Calculated properties

S on Mo's site in free-standing monolayer MoS2 (2H) under 4% biaxial tension / HSE / preferred charge state when the Fermi level lies at the middle of the band gap: 0.00 e / upper limit of the stable charge-state range: 0.00 e / most negative thermodynamically stable charge: -1 e
a vacancy of S beside a vacancy of S in the same plane in free-standing monolayer 2H-WS2 / dielectric-dependent range-separated hybrid r²SCAN / preferred charge state when the Fermi level lies at the middle of the band gap: 0.00 e / upper limit of the stable charge-state range: 0.00 e / most negative thermodynamically stable charge: -1 e